{"compound": "Ag2GaInS4", "space_group": "#82", "method": "HLE17", "calculated band gap E_g [eV]": 1.7}
{"compound": "ordered Si0.5Ge0.5", "space_group": "#38", "method": "HSE06 hybrid DFT", "calculated min. direct gap [eV]": 1.138}
{"compound": "Mo3Nb4Pt", "space_group": "#47", "method": "MACE-MPA-0 (machine-learned potential)", "remark": "without LO-TO splitting", "highest Γ-point phonon frequency [cm^-1]": 239}
{"compound": "MoTa4", "space_group": "#87", "method": "mBEEF", "density of electronic states g(E) within roughly 0.2 eV on either side of the Fermi level [states/eV per atom]": 1.066}
{"compound": "Cs2F4Zn", "space_group": "#139", "method": "r2SCAN meta-GGA", "calculated min. direct gap [eV]": 6.405}
{"compound": "S3Sc2Y", "space_group": "#164", "method": "DFT-LDA", "volume per atom [A^3/atom]": 18}
{"compound": "MoNi6Zn", "space_group": "P4/mmm", "method": "MACE-MPA-0 (machine-learned potential)", "heat of formation [eV/atom]": -0.1}
{"compound": "CaGaNiSr", "space_group": "#160", "method": "DFT (PBEsol)", "direction-averaged resistivity scaling figure of merit (ρ_0λ) [10⁻¹⁶ Ω m²]": 14.08, "ρ_0λ within the basal plane [10⁻¹⁶ Ω m²]": 12.69, "ρ_0 × λ (∥ c) [10⁻¹⁶ Ω m²]": 18.03, "Poisson's ratio (Voigt–Reuss–Hill average)": 0.378, "polycrystalline P-wave velocity [km/s]": 3.133, "shear sound speed (polycrystalline) [km/s]": 1.388}
{"compound": "FI3K2V", "space_group": "#71", "method": "r2SCAN+D3(BJ)-ATM", "total magnetic moment per atom [Bohr magnetons per atom]": 0.4}
{"compound": "AuCl2K", "space_group": "#166", "method": "PET-OMat-S (machine-learned potential)", "c11 [GPa]": 10.28, "c12 [GPa]": 7.71, "c13 [GPa]": 9.07, "c33 [GPa]": 23.73, "c44 [GPa]": -0.91}
{"compound": "Na3Sc2AlSb3H3", "space_group": "R3", "method": "DFT (PBEsol)", "remark": "doubtful: the cell is unstable against strain in DFT", "c11 [GPa]": 56.05, "c12 [GPa]": 61.04, "c13 [GPa]": 15.92, "c33 [GPa]": 59.40, "c44 [GPa]": 9.37}
{"compound": "WCr5", "space_group": "Cmmm", "method": "PBEsol+DMFT", "largest paramagnetic-state d-shell local moment at long times [Bohr magnetons]": 0.242, "instantaneous d-shell moment (maximum over sites) [Bohr magnetons]": 2.080, "quasiparticle mass enhancement factor m*/m_b": 1.308}